Calculated properties

At the RPBE//rev-vdW-DF2 level, the reaction Si3H8* → SiH3SiHSiH3* + H* on Ru/Si-terminated CsCl-type RuSi(110) precovered with 1.2 dmbd per nm² (1.7 nm² cell, dmbd: 2,3-dimethylbutadiene) (remark: not checked against measurements; an adsorbate has partly split; it may split as it lands; a bond is so stretched that an adsorbate may be little more than its pieces; an adsorbed state may be short-lived) shows a Δ<sub>r</sub>E for separately adsorbed species of 0.50 eV.
At the PBEsol level, Y,Ti-codoped t-Hf<sub>0.5</sub>Zr<sub>0.5</sub>O<sub>2</sub> (P42/nmc) with 6.25% Y and 3.12% Ti on the cation sublattice and 1.56% of O sites vacant for charge compensation (fully relaxed, single Zr<sub>15</sub>Hf<sub>14</sub>Y<sub>2</sub>TiO<sub>63</sub> SQS) (remark: not checked against measurements) shows a minimum pseudocubic lattice parameter of 5.074 Å, a median of the three pseudocubic lattice parameters of 5.074 Å and a length of the longest pseudocubic cell edge of 5.143 Å.
According to rev-vdW-DF2 on r2SCAN+rVV10 geometries, one Ir atom on free-standing monolayer 1H-MoS2 with Nb in place of one Mo (remark: not checked against measurements; assumes that the spin changes freely) has an out-of-plane migration barrier through the layer from the landing site of 2.98 eV.
At the optB88-vdW//rev-vdW-DF2 level, SiI<sub>2</sub> adsorbed on the (10-12) facet of NbSi<sub>2</sub> with Si as the terminating layer (remark: the same calculation in rev-vdW-DF2 missed its lab check; the surface itself rearranges; some starts fell apart, so it may be short-lived) shows an E<sub>ads</sub> (negative if bound) of -2.29 eV and a reaction energy to form it from the gases HI, SiH<sub>4</sub> and H<sub>2</sub> of -2.42 eV.